a-InGaZnO (In:Ga:Zn = 3:1:2), O atom (bonded to 1 Ga and 3 Zn; 3.49 Å from the defect) at interstitial H (charge -1; as H on metal; nearest metals Zn at 1.7 Å, In at 2.0 Å, Ga at 2.9 Å, Zn at 2.9 Å and Zn at 3.2 Å)
functional: r2SCAN meta-GGA
remark: not checked against measurements; a learned potential made the glass; usually not the lowest form at this charge; without the cell's charged background, about 0.2 eV higher per unit of positive charge; with the core hole its sign may differ
initial-state O 1s binding-energy shift (relative to its element's mean in the defect-free film): -0.24 eV
initial-state O 1s binding-energy shift (relative to the same atom without the defect): -0.02 eV

amorphous In-Ga-Zn oxide (In:Ga:Zn = 4:2:3), O atom (bonded to 4 In; 3.01 Å from the defect) at interstitial H (charge +1; as a hydroxyl; nearest metals Zn at 2.3 Å, Zn at 2.6 Å, Zn at 2.7 Å, In at 2.8 Å and In at 2.8 Å)
functional: r2SCAN meta-GGA
remark: not checked against measurements; a learned potential made the glass; without the cell's charged background, about 0.2 eV higher per unit of positive charge; with the core hole its sign may differ
initial-state O 1s binding-energy shift (relative to its element's mean in the defect-free film): 0.77 eV
initial-state O 1s binding-energy shift (relative to the same atom without the defect): 0.05 eV

a-InGaO (In:Ga = 1:1), O atom (bonded to 3 In; 2.98 Å from the defect) at interstitial H (charge -1; as a hydroxyl; nearest metals Ga at 2.5 Å, In at 2.6 Å, In at 2.8 Å, In at 2.9 Å and In at 3.0 Å)
functional: r2SCAN meta-GGA
remark: not checked against measurements; a learned potential made the glass; metals trap two of the electrons, and in HSE06 such forms are almost never as stable as charge +1; includes a lasting rearrangement of the glass; without the cell's charged background, about 0.2 eV higher per unit of positive charge; with the core hole its sign may differ
initial-state O 1s binding-energy shift (relative to its element's mean in the defect-free film): -0.53 eV
initial-state O 1s binding-energy shift (relative to the same atom without the defect): -0.16 eV

a-InGaO (In:Ga = 1:5), O atom (bonded to 3 Ga; 3.33 Å from the defect) at an O vacancy holding two H (charge +2; as one H on metal and a hydroxyl; the missing O was bonded to 3 Ga; nearest metals Ga at 2.0 Å, Ga at 2.2 Å, Ga at 2.6 Å, Ga at 3.2 Å and Ga at 3.4 Å)
functional: r2SCAN meta-GGA
remark: not checked against measurements; a learned potential made the glass; without the cell's charged background, about 0.2 eV higher per unit of positive charge; with the core hole its sign may differ
initial-state O 1s binding-energy shift (relative to its element's mean in the defect-free film): -0.07 eV
initial-state O 1s binding-energy shift (relative to the same atom without the defect): -0.40 eV

InGaZnO<sub>4</sub> (amorphous), O atom (bonded to 1 Ga and 3 Zn; 2.73 Å from the defect) at an O vacancy (charge 0; the missing O was bonded to 1 In, 1 Ga and 1 Zn; nearest metals In at 1.4 Å, Ga at 1.6 Å, Zn at 2.3 Å, Zn at 2.8 Å and Zn at 3.0 Å)
functional: r2SCAN meta-GGA
remark: not checked against measurements; a learned potential made the glass; with the core hole its sign may differ
initial-state O 1s binding-energy shift (relative to its element's mean in the defect-free film): 0.27 eV
initial-state O 1s binding-energy shift (relative to the same atom without the defect): 0.10 eV

In<sub>2</sub>O<sub>3</sub> (amorphous), O atom (bonded to 3 In; to 4 In without the defect; 1.50 Å from the defect) at an O vacancy (charge +2; the missing O was bonded to 3 In; nearest metals In at 2.1 Å, In at 2.1 Å, In at 2.3 Å, In at 3.5 Å and In at 3.6 Å)
functional: r2SCAN meta-GGA
remark: not checked against measurements; a learned potential made the glass; includes a lasting rearrangement of the glass; without the cell's charged background, about 0.2 eV higher per unit of positive charge; with the core hole its sign may differ
initial-state O 1s binding-energy shift (relative to its element's mean in the defect-free film): 0.20 eV
initial-state O 1s binding-energy shift (relative to the same atom without the defect): 0.08 eV

a-InGaZnO (In:Ga:Zn = 5:1:6), O atom (bonded to 1 In and 3 Zn; 3.25 Å from the defect) at an O vacancy (charge 0; the missing O was bonded to 2 In and 2 Zn; nearest metals In at 1.4 Å, Zn at 2.2 Å, Zn at 2.6 Å, Zn at 2.6 Å and In at 2.7 Å)
functional: r2SCAN meta-GGA
remark: not checked against measurements; a learned potential made the glass; with the core hole its sign may differ
initial-state O 1s binding-energy shift (relative to its element's mean in the defect-free film): -0.03 eV
initial-state O 1s binding-energy shift (relative to the same atom without the defect): 0.15 eV

a-InGaZnO (In:Ga:Zn = 2:1:2), O atom (bonded to 3 In and 1 Ga; 3.11 Å from the defect) at an O vacancy (charge 0; the missing O was bonded to 2 In and 2 Zn; nearest metals In at 2.0 Å, In at 2.2 Å, Zn at 2.6 Å, Zn at 3.1 Å and In at 3.7 Å)
functional: r2SCAN meta-GGA
remark: not checked against measurements; a learned potential made the glass; it may ionize in a larger cell; with the core hole its sign may differ
initial-state O 1s binding-energy shift (relative to its element's mean in the defect-free film): -0.11 eV
initial-state O 1s binding-energy shift (relative to the same atom without the defect): -0.17 eV

amorphous In-Ga oxide (In:Ga = 3:1), O atom (bonded to 1 In and 2 Ga; 2.88 Å from the defect) at an O vacancy holding two H (charge +2; as one H on metal and a hydroxyl; the missing O was bonded to 2 In and 2 Ga; nearest metals Ga at 2.0 Å, In at 2.2 Å, Ga at 2.2 Å, In at 2.7 Å and Ga at 3.4 Å)
functional: r2SCAN meta-GGA
remark: not checked against measurements; a learned potential made the glass; without the cell's charged background, about 0.2 eV higher per unit of positive charge; with the core hole its sign may differ
initial-state O 1s binding-energy shift (relative to its element's mean in the defect-free film): 0.42 eV
initial-state O 1s binding-energy shift (relative to the same atom without the defect): 0.24 eV

amorphous In-Ga-Zn oxide (In:Ga:Zn = 5:1:3), O atom (bonded to 3 In; 3.81 Å from the defect) at interstitial H (charge -1; as H on metal; nearest metals In at 1.8 Å, Zn at 1.9 Å, In at 2.7 Å, Zn at 2.8 Å and Zn at 3.6 Å)
functional: r2SCAN meta-GGA
remark: not checked against measurements; a learned potential made the glass; usually not the lowest form at this charge; without the cell's charged background, about 0.2 eV higher per unit of positive charge; with the core hole its sign may differ
initial-state O 1s binding-energy shift (relative to its element's mean in the defect-free film): -0.47 eV
initial-state O 1s binding-energy shift (relative to the same atom without the defect): -0.06 eV

a-InZnO (In:Zn = 1:3), O atom (bonded to 1 In and 3 Zn; 3.95 Å from the defect) at interstitial H (charge +1; as a hydroxyl; nearest metals Zn at 2.4 Å, Zn at 2.5 Å, Zn at 2.5 Å, Zn at 2.5 Å and In at 2.6 Å)
functional: r2SCAN meta-GGA
remark: not checked against measurements; a learned potential made the glass; without the cell's charged background, about 0.2 eV higher per unit of positive charge; with the core hole its sign may differ
initial-state O 1s binding-energy shift (relative to its element's mean in the defect-free film): 0.43 eV
initial-state O 1s binding-energy shift (relative to the same atom without the defect): 0.28 eV

amorphous In-Zn oxide (In:Zn = 5:1), O atom (bonded to 4 In; 3.22 Å from the defect) at an O vacancy (charge +2; the missing O was bonded to 3 In; nearest metals In at 2.0 Å, In at 2.3 Å, In at 2.7 Å, In at 3.2 Å and In at 3.3 Å)
functional: r2SCAN meta-GGA
remark: not checked against measurements; a learned potential made the glass; without the cell's charged background, about 0.2 eV higher per unit of positive charge; with the core hole its sign may differ
initial-state O 1s binding-energy shift (relative to its element's mean in the defect-free film): 0.91 eV
initial-state O 1s binding-energy shift (relative to the same atom without the defect): 0.27 eV

a-InGaZnO (In:Ga:Zn = 1:3:2), O atom (bonded to 1 Ga and 2 Zn; 3.22 Å from the defect) at an O vacancy holding two H (charge 0; as two H on metals; the missing O was bonded to 1 Ga and 3 Zn; nearest metals Ga at 1.8 Å, Zn at 2.0 Å, Zn at 2.2 Å, Zn at 2.2 Å and Ga at 3.0 Å)
functional: r2SCAN meta-GGA
remark: not checked against measurements; a learned potential made the glass; with the core hole its sign may differ
initial-state O 1s binding-energy shift (relative to its element's mean in the defect-free film): -0.12 eV
initial-state O 1s binding-energy shift (relative to the same atom without the defect): 0.17 eV

amorphous HfO<sub>2</sub> sandwiched between Ti<sub>3</sub>AlC(001) electrodes, model's only O atom bonded to two Ti, one Al and one Hf in the amorphous HfO2 in a stack
functional: PBEsol on r²SCAN geometries
remark: atoms' shifts narrowly missed their lab check; one small model of the interface; the stack's own moments are left out; the shift's zero is unsure by a few tenths of an eV
initial-state O 1s binding-energy shift (relative to the mean line 3 to 5.5 Å from the metal in the amorphous HfO2): -0.02 eV

a-InGaO (In:Ga = 2:1), O atom (bonded to 2 In and 1 Ga; 2.30 Å from the defect) at an O vacancy holding one H (charge +1; as H on metal; the missing O was bonded to 2 In and 1 Ga; nearest metals Ga at 1.9 Å, In at 2.0 Å, In at 2.1 Å, Ga at 3.4 Å and In at 3.6 Å)
functional: r2SCAN meta-GGA
remark: not checked against measurements; a learned potential made the glass; without the cell's charged background, about 0.2 eV higher per unit of positive charge; with the core hole its sign may differ
initial-state O 1s binding-energy shift (relative to its element's mean in the defect-free film): 0.14 eV
initial-state O 1s binding-energy shift (relative to the same atom without the defect): 0.28 eV

a-InGaZnO (In:Ga:Zn = 1:4:1), O atom (bonded to 3 Ga; 2.69 Å from the defect) at an O vacancy holding one H (charge -1; as H on metal; the missing O was bonded to 1 In and 2 Ga; nearest metals Ga at 1.4 Å, In at 1.9 Å, Ga at 2.1 Å, In at 3.4 Å and Ga at 3.5 Å)
functional: r2SCAN meta-GGA
remark: not checked against measurements; a learned potential made the glass; metals trap two of the electrons, and in HSE06 such forms are almost never as stable as charge +1; without the cell's charged background, about 0.2 eV higher per unit of positive charge; with the core hole its sign may differ
initial-state O 1s binding-energy shift (relative to its element's mean in the defect-free film): 0.14 eV
initial-state O 1s binding-energy shift (relative to the same atom without the defect): -0.28 eV

a-InGaZnO (In:Ga:Zn = 10:1:1), O atom (bonded to 4 In; 2.65 Å from the defect) at interstitial H (charge -1; as H on metal; nearest metals In at 1.8 Å, In at 2.0 Å, Ga at 3.2 Å, In at 3.3 Å and Zn at 3.5 Å)
functional: r2SCAN meta-GGA
remark: not checked against measurements; a learned potential made the glass; usually not the lowest form at this charge; without the cell's charged background, about 0.2 eV higher per unit of positive charge; with the core hole its sign may differ
initial-state O 1s binding-energy shift (relative to its element's mean in the defect-free film): 0.07 eV
initial-state O 1s binding-energy shift (relative to the same atom without the defect): -0.11 eV

amorphous In-Zn oxide (In:Zn = 1:1), O atom (bonded to 1 In and 3 Zn; 2.95 Å from the defect) at interstitial H (charge -1; as a hydroxyl; nearest metals Zn at 2.4 Å, Zn at 2.4 Å, Zn at 2.5 Å, In at 2.7 Å and In at 3.0 Å)
functional: r2SCAN meta-GGA
remark: not checked against measurements; a learned potential made the glass; it may ionize in a larger cell; metals trap two of the electrons, and in HSE06 such forms are almost never as stable as charge +1; without the cell's charged background, about 0.2 eV higher per unit of positive charge; with the core hole its sign may differ
initial-state O 1s binding-energy shift (relative to its element's mean in the defect-free film): -0.32 eV
initial-state O 1s binding-energy shift (relative to the same atom without the defect): 0.10 eV

a-InGaZnO (In:Ga:Zn = 2:1:3), O atom (bonded to 2 In and 1 Zn; to 2 In and 2 Zn without the defect; 3.15 Å from the defect) at an O vacancy holding one H (charge +1; as H on metal; the missing O was bonded to 1 In, 1 Ga and 2 Zn; nearest metals Ga at 1.8 Å, Zn at 2.0 Å, Zn at 2.4 Å, In at 2.6 Å and Zn at 3.5 Å)
functional: r2SCAN meta-GGA
remark: not checked against measurements; a learned potential made the glass; without the cell's charged background, about 0.2 eV higher per unit of positive charge; with the core hole its sign may differ
initial-state O 1s binding-energy shift (relative to its element's mean in the defect-free film): -0.17 eV
initial-state O 1s binding-energy shift (relative to the same atom without the defect): 0.15 eV

amorphous In-Ga-Zn oxide (In:Ga:Zn = 1:1:2), O atom (bonded to 1 Ga and 2 Zn; 3.34 Å from the defect) at an O vacancy holding two H (charge +2; as one H on metal and a hydroxyl; the missing O was bonded to 2 In and 2 Zn; nearest metals In at 2.0 Å, Zn at 2.5 Å, In at 2.8 Å, Zn at 3.1 Å and Zn at 3.5 Å)
functional: r2SCAN meta-GGA
remark: not checked against measurements; a learned potential made the glass; without the cell's charged background, about 0.2 eV higher per unit of positive charge; with the core hole its sign may differ
initial-state O 1s binding-energy shift (relative to its element's mean in the defect-free film): -0.28 eV
initial-state O 1s binding-energy shift (relative to the same atom without the defect): 0.00 eV

a-InGaO (In:Ga = 1:2), O atom (bonded to 1 In and 2 Ga; 2.91 Å from the defect) at an O vacancy holding one H (charge +1; as H on metal; the missing O was bonded to 4 Ga; nearest metals Ga at 1.8 Å, Ga at 2.0 Å, Ga at 2.2 Å, Ga at 2.2 Å and Ga at 3.3 Å)
functional: r2SCAN meta-GGA
remark: not checked against measurements; a learned potential made the glass; without the cell's charged background, about 0.2 eV higher per unit of positive charge; with the core hole its sign may differ
initial-state O 1s binding-energy shift (relative to its element's mean in the defect-free film): -0.34 eV
initial-state O 1s binding-energy shift (relative to the same atom without the defect): -0.17 eV

a-InGaZnO (In:Ga:Zn = 1:2:1), O atom (bonded to 1 In, 1 Ga and 2 Zn; 3.39 Å from the defect) at an O vacancy holding two H (charge 0; as two H on metals; the missing O was bonded to 1 In, 2 Ga and 1 Zn; nearest metals Zn at 1.9 Å, Ga at 2.0 Å, In at 2.2 Å, Ga at 3.0 Å and Ga at 3.2 Å)
functional: r2SCAN meta-GGA
remark: not checked against measurements; a learned potential made the glass; includes a lasting rearrangement of the glass; with the core hole its sign may differ
initial-state O 1s binding-energy shift (relative to its element's mean in the defect-free film): -0.05 eV
initial-state O 1s binding-energy shift (relative to the same atom without the defect): -0.05 eV

a-InGaZnO (In:Ga:Zn = 3:1:1), O atom (bonded to 2 In and 2 Zn; 3.57 Å from the defect) at an O vacancy holding two H (charge 0; as two H on metals; the missing O was bonded to 1 In and 3 Zn; nearest metals Zn at 1.9 Å, Zn at 2.1 Å, In at 2.1 Å, Zn at 2.8 Å and Zn at 3.3 Å)
functional: r2SCAN meta-GGA
remark: not checked against measurements; a learned potential made the glass; with the core hole its sign may differ
initial-state O 1s binding-energy shift (relative to its element's mean in the defect-free film): 0.08 eV
initial-state O 1s binding-energy shift (relative to the same atom without the defect): 0.06 eV

a-InZnO (In:Zn = 2:1), O atom (bonded to 3 In and 2 Zn; 3.88 Å from the defect) at interstitial H (charge -1; as a hydroxyl; nearest metals In at 2.5 Å, In at 2.8 Å, In at 2.8 Å, In at 3.1 Å and In at 3.4 Å)
functional: r2SCAN meta-GGA
remark: not checked against measurements; a learned potential made the glass; metals trap two of the electrons, and in HSE06 such forms are almost never as stable as charge +1; includes a lasting rearrangement of the glass; without the cell's charged background, about 0.2 eV higher per unit of positive charge; with the core hole its sign may differ
initial-state O 1s binding-energy shift (relative to its element's mean in the defect-free film): 0.22 eV
initial-state O 1s binding-energy shift (relative to the same atom without the defect): 0.47 eV

amorphous Ga-Zn oxide (Ga:Zn = 1:1), O atom (bonded to 4 Zn; 3.08 Å from the defect) at interstitial H (charge +1; as a hydroxyl; nearest metals Ga at 2.2 Å, Zn at 2.4 Å, Zn at 2.5 Å, Zn at 2.6 Å and Ga at 2.7 Å)
functional: r2SCAN meta-GGA
remark: not checked against measurements; a learned potential made the glass; without the cell's charged background, about 0.2 eV higher per unit of positive charge; with the core hole its sign may differ
initial-state O 1s binding-energy shift (relative to its element's mean in the defect-free film): -0.12 eV
initial-state O 1s binding-energy shift (relative to the same atom without the defect): -0.08 eV